Calculated properties

With DFT-r2SCAN, we obtain for Fe12Pd3Pt [Im-3m] an E_form of -0.03 eV atom⁻¹.
Calculations on a two-dimensional structure of ordered InSe₀.₅S₀.₅ [Pmn2₁] (1L) with rVV10 yield an E_form of -0.48 eV atom⁻¹.